Computed values

CuGa₁₅Si₁₆O₄₈ in No. 8
functional: DFT (r2SCAN)
magnetization M: 0.03 μB/atom

IrN₂ in No. 14
functional: DFT (r2SCAN)
magnetization M: 0.00 μB/atom